| Compound | Space group | System | Method | Remark | Result |
|---|---|---|---|---|---|
| SiH₃SiH* → SiH₃* + SiH* on the Sc/Si-terminated ScSi(010) surface (lattice parameters c < a < b) | - | - | RPBE//rev-vdW-DF2 | not checked against measurements | reaction energy (each species adsorbed separately) -0.53 eV |
| amorphous In-Ga oxide (In:Ga = 2:1) | - | Ga atom (bonded to 4 O; to 5 O without the defect; 3.93 Å from the defect) at interstitial H (charge -1; as a hydroxyl; nearest metals Ga at 2.4 Å, In at 2.5 Å, In at 2.6 Å, In at 2.6 Å and In at 2.9 Å) | LAK on r²SCAN geometries | such values missed their lab check; a learned potential made the glass; it may ionize in a larger cell; metals trap two of the electrons, and in HSE06 such forms are almost never as stable as charge +1 | quadrupole coupling C_Q of ⁷¹Ga -22.9 MHz |
| surface reaction CO(ads) → C(ads) + O(ads) on Si-terminated NbSi₂(10-12) with 13.7 Si per nm² preadsorbed | - | surface cell area 1.53 nm² | rev-vdW-DF2 | not checked against measurements; the surface itself rearranges; the layer has a lower arrangement that the search missed | reaction energy (each species adsorbed separately) -1.27 eV |
| silicon (100) surface in the 2×1 reconstruction with one chlorine atom bonded to each dimer atom | - | O atom (in C13H17HfO; bonded to C and Hf) of reacted Hf(MeCp)2Me(OMe) (split into C13H17ClHfO (with Cl from the slab, with no bond to the surface) and CH3 (on Si)), θ = 0.42 nm⁻² | PBEsol ΔSCF on r²SCAN+rVV10 geometries | its lab check passed, but had no case like this; other products may be lower | core-level O 1s binding energy (from the vacuum level of the adsorbate-free surface, calibrated to one measured line) 536.16 eV |
| a-Zn₂SiO₄ | - | reaction Zn-O + CH3OH → Zn-OCH3 + H-O of one molecule with one Zn-O bond, attack at the Zn of one ZnO4 unit, on a typical 1.97 Å bond whose leaving O is linked to 1 Si and 2 Zn at 117° and 130° to it | PBE0-D3(BJ) on r²SCAN+rVV10 geometries | a learned potential made the glass; leaves out any barrier to the bond's final parting | calculated gap of the cell at Γ (at the transition state) 4.25 eV |
| β-Si₃N₄(0001) with 6.0 NH₂/nm² and 6.0 NH/nm² | - | band of the twist of CH2 bonded to C and Ru (mixed with the rock of CH2 bonded to C and Ru; the lower in wavenumber of 2 such; one mode per cell) at the reacting site after the step Ru(dmbd)(CO)3 → Ru(dmbd)(CO)2* + CO (dmbd = 2,3-dimethylbutadiene), cell area 1.5 nm² | r²SCAN+rVV10 | not checked against measurements; the product may have lower forms | infrared intensity (per cell, field normal to the surface) 6.9 km/mol |
| palladium silicide | P-62m | Mo in an interstitial position | optB86b-vdW on r²SCAN geometries | not checked against measurements; a lower, disordered structure isn't counted; it pushes an atom of Pd off its site | solution energy (against bulk Mo) 2.27 eV |
| the reaction Zr(CH3)2Cp2* → Zr(cyclo[CCHCHCHCH])(CH3)2(Cp)* + H* on Al-terminated D023-ZrAl3(110) | - | - | harmonic transition-state theory on r²SCAN+rVV10//rev-vdW-DF2 | the same calculation in rev-vdW-DF2 missed its lab check on barriers | log10 of the forward rate constant in s⁻¹ (200 °C) 5.2; log10 of the forward rate constant in s⁻¹ (300 °C) 6.5; log10 of the forward rate constant in s⁻¹ (400 °C) 7.4; log10 of the backward rate constant in s⁻¹ (300 °C, per site at unit coverages) 1.5; log10 of the reaction probability per collision from the gas (300 °C) -4.9 |
| gaseous Rh(iPr-amd) | - | name: (N,N'-diisopropylacetamidinato)rhodium | binary-encounter-Bethe (BEB) theory on Hartree-Fock orbitals with an ωB97M-V threshold | not checked against measurements; a ground state's spin is unsure; spin-contaminated | electron-impact ionization rate coefficient (Maxwellian electrons, kT = 2 eV) 1.8e-15 m³/s; electron-impact ionization rate coefficient (Maxwellian electrons, kT = 3 eV) 9.6e-15 m³/s |
| Ge(100)-p(2×2) (clean, buckled dimers) | - | C atom (bonded to 3 H and C; one of 3 alike) of intact adsorbed GaEt3, θ = 0.78 nm⁻² | PBEsol ΔSCF on r²SCAN+rVV10 geometries | not checked against measurements; at best metastable, as a reacted form is lower | core-level C 1s binding-energy shift (relative to C bonded to 3 H and C in gaseous GaEt3) -1.46 eV |
| InSb (F-43m) with C on 1.56% of the Sb sites (2.3×10²⁰ cm⁻³) | - | periodic array of neutral dopants, at the undoped r2SCAN+rVV10 lattice, no spin-orbit coupling | r²SCAN | not checked against measurements | Fermi level below the valence band edge (undoped host with as many holes in jellium) 0.127 eV |
| adsorbate-free Ru(0001) | - | band of the antisymmetric Ti-Cl stretch of Cl bonded to Ru and Ti (one mode per cell) at the reacting site after the step TiCl4 → TiCl3* + Cl*, cell area 1.0 nm² | r²SCAN+rVV10 | the product may have lower forms | mean length of the stretching bonds 2.329 Å; Cartesian force constant between the bond's two atoms (along the bond) 7.2 eV/Å² |
| hydroxylated (001) surface of anatase TiO₂ with 4.7 terminal OH groups per nm² | - | C atom (in C4H10AlO; bonded to 3 H and C; one of 2 alike) of the adsorbed product of the step O-H* + AlMe2(OiPr) → O-AlMe(OiPr)* + CH4, θ = 0.78 nm⁻² | PBEsol ΔSCF on r²SCAN+rVV10 geometries | not checked against measurements; the real surface's full reconstruction is left out; the product may have lower forms | core-level C 1s binding-energy shift (relative to C bonded to 3 H and C in gaseous AlMe2(OiPr)) -0.39 eV |
| polar orthorhombic (Pca21) Hf₀.₅Zr₀.₅O₂ with Tm on 12.5% of the cation sites and compensating vacancies on 3.12% of the O sites | - | zero external stress, one Hf₁₄Zr₁₄Tm₄O₆₂ SQS supercell, one domain, index 1 for the long axis and 3 for the polar axis, pointing along P relative to fluorite | HSE06 | not checked against measurements | piezoelectric constant e31 -0.13 C/m²; piezoelectric constant e32 -0.97 C/m²; piezoelectric constant e15 0.17 C/m²; piezoelectric constant e24 0.66 C/m² |
| GaN(10-10) with one NH₂ on each top Ga and one H on each top N, after adsorption of 1.0 HCl per nm² | - | reaction HCl(g) → HCl(surface, split or whole), 0.99 nm² surface cell | RPBE//r²SCAN+rVV10 | not checked against measurements | mean reaction energy (from zero up to this coverage) -1.02 eV |
| an O vacancy near the interface of amorphous HfO2 on amorphous SiO2 (model 2) | - | 5.4 Å into the amorphous HfO2 from interface 1, total charge 0, reaction: among the atoms of the O vacancy + H2, a step that breaks Hf-H, Hf-H, Hf-H and Hf-O and forms Hf-H, Hf-H, Hf-O, Hf-H and Hf-O | HISS | one path at one site in one model; not checked against measurements | energy of the initial state relative to the neutral site alone and H2 in the gas -1.73 eV; energy of the final state relative to the neutral site alone and H2 in the gas -1.68 eV |